Computed values

When trigonal CsTlSnF6 [P3m1] is calculated with DFT (PBE) (remark: doubtful), the harmonic average of the effective mass of holes over crystal directions is 3.124 m0. When monoclinic ordered Pb2SnSe0.5S0.5Te2 [Cm] is calculated with DFT (PBE) (remark: doubtful), the harmonic average of the effective mass of holes over crystal directions is 0.175 m0. We ran DFT-LDA on CsRbZrCl6 [F-43m] (remark: doubtful) and found that its harmonic average of the effective mass of holes over crystal directions is 1.759 m0. We ran PBE+D3(BJ) on a sheet of InGaSeTe [R3m] (1 layer) and found that its harmonic average of the effective mass of holes over crystal directions is 3.606 m0. When orthorhombic LiGaS2 [Pmn2_1] is calculated with DFT-LDA, the harmonic average of the effective mass of holes over crystal directions is 1.008 m0. We ran PBE+D3(BJ) on a 2D sheet of hexagonal InTe [P-6m2] (1 layer) and found that its harmonic average of the effective mass of holes over crystal directions is 3.470 m0. We ran DFT-LDA on a 2D sheet of monoclinic ordered W0.5Mo0.5SSe [Cm] (2 layers) and found that its harmonic average of the effective mass of holes over crystal directions is 1.373 m0. We ran DFT (PBEsol) on rhombohedral ordered In0.5GaAl0.5S3 [R3] and found that its harmonic average of the effective mass of holes over crystal directions is 0.615 m0 and its ΔE_mix vs. R3 Ga3AlS6 and R3 In3AlS6 is 7.885 meV/atom. When tetragonal AlB2N3 [I-4m2] is calculated with RPBE (remark: doubtful), the harmonic average of the effective mass of holes over crystal directions is 0.806 m0. We ran DFT (r2SCAN) on BaSrCaMoO6 [F-43m] (remark: doubtful) and found that its harmonic average of the effective mass of holes over crystal directions is 1.692 m0. When rhombohedral CsRbLiInCl6 [R3m] is calculated with DFT (r2SCAN), the harmonic average of the effective mass of holes over crystal directions is 1.645 m0 and the ΔE_mix vs. R-3m Cs2LiInCl6 and R-3m Rb2LiInCl6 is 1.497 meV/atom. When monoclinic MgCd2Zn3O6 [Cm] is calculated with r2SCAN+D3(BJ)-ATM, the harmonic average of the effective mass of holes over crystal directions is 0.679 m0 and the ΔE_mix vs. R3m MgZnO2 and R3m CdZnO2 is -3.157 meV/atom. When K2AgNbS4 [Fddd] is calculated with DFT (r2SCAN), the harmonic average of the effective mass of holes over crystal directions is 1.421 m0. We ran DFT (r2SCAN) on SnSi3CGe3 [Cm] and found that its harmonic average of the effective mass of holes over crystal directions is 0.194 m0. We ran DFT (PBEsol) on Na4MoWO8 [F-43m] and found that its harmonic average of the effective mass of holes over crystal directions is 5.062 m0, its Hill-averaged shear modulus GH is 30.85 GPa, its VRH-averaged elastic modulus E is 78.18 GPa, its maximum zone-centre phonon frequency ω_max of the modelled cell is 922.6 cm-1, its ΔE_mix vs. Fd-3m Na2MoO4 and Fd-3m Na2WO4 is -0.048 meV/atom and its Voigt-Reuss-Hill Poisson ratio ν_VRH is 0.267. We ran AM05 on Ga4Al2P3N3 [C222] and found that its harmonic average of the effective mass of holes over crystal directions is 0.506 m0 and its ΔE_mix vs. I-4m2 Ga2AlN3 and I-4m2 Ga2AlP3 is 176.1 meV/atom. When a sheet of Sn2Ge2SSe3 [Pm] (1 layer) is calculated with rev-vdW-DF2, the harmonic average of the effective mass of holes over crystal directions is 0.347 m0. When Cs2AgBiIBr5 [I4mm] is calculated with DFT (PBEsol), the harmonic average of the effective mass of holes over crystal directions is 0.325 m0 and the maximum zone-centre phonon frequency ω_max of the modelled cell is 167.7 cm-1. When Cd12S10TeSe [P1] is calculated with DFT-LDA, the harmonic average of the effective mass of holes over crystal directions is 0.256 m0. When orthorhombic ordered InTe0.5Se0.5 [Pmn2_1] is calculated with r2SCAN+D3(BJ), the harmonic average of the effective mass of holes over crystal directions is 0.201 m0. When monoclinic ordered Sn0.5Ge0.5Se0.25S0.5Te0.25 [Pm] is calculated with DFT-LDA (remark: doubtful: the gap is so narrow that the bands may be inverted), the harmonic average of the effective mass of holes over crystal directions is 0.300 m0. When rhombohedral ScAlO3 [R3c] is calculated with DFT (PBE), the harmonic average of the effective mass of holes over crystal directions is 1.103 m0, the Hill-averaged shear modulus GH is 98.38 GPa, the VRH-averaged elastic modulus E is 249.3 GPa, the single-crystal elastic constant C11 is 363.6 GPa, the single-crystal elastic constant C12 is 164.1 GPa and the single-crystal elastic constant C13 is 89.65 GPa. In the lab, ScAlO3 (perovskite, Pnma) shows a shear modulus of 140 GPa (isotropic aggregate value). When triclinic ordered Sn0.5Ge0.25Si0.25O2 [P-1] is calculated with r2SCAN+D3(BJ), the harmonic average of the effective mass of holes over crystal directions is 1.448 m0 and the ΔE_mix vs. C2/m Ge3SiO8 and C2/m Sn3SiO8 is 14.07 meV/atom. When monoclinic Li3InCo2O6 [C2/m] is calculated with DFT-LDA (remark: doubtful), the harmonic average of the effective mass of holes over crystal directions is 4.355 m0.